In$_{9}$Co$_{2}$Ca [P6/mmm] by DFT-r2SCAN -> mean density of states in a window of roughly ±0.4 eV centred on E$_{F}$ 0.310 states/eV per atom
Ge$_{5}$Si$_{2}$ [Imma], neutral vacancy on the germanium sublattice (site 1 of 3), Si-rich case, periodic cell with 28 atoms by DFT (LDA) (remark: doubtful: it includes the strain energy of another functional's geometry) -> defect formation enthalpy ΔH$_{f}$ 2.3 eV
MgLa2MnO6 [R-3], (11-20) surface, 5.5 Å film by DFT-r2SCAN (remark: doubtful: the result may have an error that comes from the set-up or the analysis) -> maximum local spin moment 2.469 μ_B
AlCa$_{3}$O [Pm$\bar{3}$m], iron-for-aluminum substitution, x_Fe = 25% by DFT-r2SCAN -> length of lattice vector a 4.823 Å, mean distance between the dopant and its 12 nearest neighbours 3.434 Å, ΔV$_{atom}$/V$_{atom}$ -0.040 %
WVNbTa [F$\bar{4}$3m] by PET-OMat-S (machine-learned potential) -> isotropic shear modulus μ (Hill approximation) 33.99 GPa, aggregate Young's modulus Y (VRH) 96.38 GPa, C$_{11}$ 272.6 GPa, C$_{12}$ 157.1 GPa, C$_{44}$ 23.49 GPa, Poisson's ratio (Voigt–Reuss–Hill average) 0.418
MoVTa$_{2}$C$_{2}$ [P3m1], neutral vanadium-on-molybdenum antisite defect, 24 atoms/cell by DFT-PBEsol -> mean density of states in a window of roughly ±0.4 eV centred on E$_{F}$ 0.428 states/eV per atom
ZnLa$_{2}$O$_{4}$ [P$\bar{1}$] by DFT-PBEsol -> theoretical largest gap near E$_{F}$ 3.204 eV, theoretical HOMO-LUMO gap 3.204 eV
MnTlAsI$_{6}$ [P312], neutral arsenic self-interstitial, 27 atoms/cell by PBEsol+DMFT -> highest long-lived on-site d-electron moment in the paramagnetic (PM) phase 4.858 μ_B, largest instantaneous d-shell moment m$_{inst}$ 4.872 μ_B
InAl5P6 [C222], neutral Al vacancy (site 3 of 3), 24-atom cell, from the pure elements by DFT-r2SCAN -> defect formation enthalpy ΔH$_{f}$ 5.4 eV
In7P6As [Imm2], Si substituting for In (site 3 of 4), 1 in 14 by DFT-HSE06 -> theoretical largest gap near E$_{F}$ 1.109 eV, theoretical HOMO-LUMO gap 0.000 eV
ZnPdLaGe$_{2}$ [I$\bar{4}$m2], indium-for-zinc substitution, 1 in every 5 substituted by vdW-DF-cx (remark: doubtful: it includes the strain energy of another functional's geometry) -> substitution energy E$_{sub}$ 0.6 eV
Cu$_{4}$NiPd, slab model of the (110) surface, approximately 9 Å thick by DFT-PBEsol -> length of lattice vector a 3.736 Å, unit cell dimension b 10.07 Å, nearest-neighbor distance averaged over all atoms 2.444 Å, thickness between the outermost atoms 7.808 Å
Sc$_{3}$SiC [Pm$\bar{3}$m], aluminum-for-silicon substitution, 1 in every 7 substituted by DFT-r2SCAN -> length of lattice vector a 4.430 Å, mean distance between the dopant and its 12 nearest neighbours 3.147 Å, ΔV$_{atom}$/V$_{atom}$ 0.771 %
Ni8Cu [I4/mmm], neutral Cu-on-Ni antisite (next to 1 Cu and 11 Ni), 27-atom cell, Ni-rich by SevenNet-0 (machine-learned potential) -> defect formation enthalpy ΔH$_{f}$ -0.2 eV
Cr$_{2}$Ti$_{3}$Si$_{3}$ [P6$_{3}$/mcm], neutral vacancy on the silicon sublattice, 32 atoms/cell by DFT (LDA) (remark: doubtful: the average over energy may be far from the value at the Fermi level itself, and can even change the other way) -> mean density of states in a window of roughly ±0.4 eV centred on E$_{F}$ 0.781 states/eV per atom
Ti$_{3}$C$_{2}$O [C2/m], vanadium-for-titanium substitution (site 1 of 2), 1 in every 18 substituted by DFT-PBEsol -> mean density of states in a window of roughly ±0.4 eV centred on E$_{F}$ 0.347 states/eV per atom
RhLiSe$_{2}$ (10$\bar{1}$0) surface [P$\bar{3}$m1], 13.0 Å thick layer by DFT-r2SCAN -> electron affinity χ 5.1 eV
Cr2FeAl [F-43m], (110) surface, 8.0 Å film by optB86b-vdW (remark: doubtful) -> magnetic moment per atom 0.4 μ_B/atom
AlIn$_{2}$PAs$_{2}$ [P$\bar{3}$m1], neutral vacancy on the arsenic sublattice, 24 atoms/cell by optB88-vdW -> mean density of states in a window of roughly ±0.4 eV centred on E$_{F}$ 0.344 states/eV per atom
Mo$_{3}$Si$_{4}$ [I4/mmm], neutral vacancy on the molybdenum sublattice (14-fold site), 35 atoms/cell by DFT-r2SCAN -> mean density of states in a window of roughly ±0.4 eV centred on E$_{F}$ 0.271 states/eV per atom
Pt$_{6}$Ca$_{2}$Si$_{3}$ [P31m], indium-for-silicon substitution, 1 in every 9 substituted by r²SCAN+D3(BJ)-ATM -> mean density of states in a window of roughly ±0.4 eV centred on E$_{F}$ 0.359 states/eV per atom
beta-KP2SbSe6 [P21] by DFT-HSE06 -> theoretical largest gap near E$_{F}$ 2.713 eV, theoretical HOMO-LUMO gap 2.713 eV
Zn$_{3}$Hg$_{2}$Se$_{2}$Te$_{3}$ [Cm], neutral oxygen interstitial, 30-atom supercell, referenced to the pure elements by SevenNet-0 (machine-learned potential) -> defect formation enthalpy ΔH$_{f}$ -0.3 eV
WC-type molybdenum monocarbide, tantalum-for-molybdenum substitution, 1 in every 18 substituted by DFT-r2SCAN -> mean density of states in a window of roughly ±0.4 eV centred on E$_{F}$ 0.237 states/eV per atom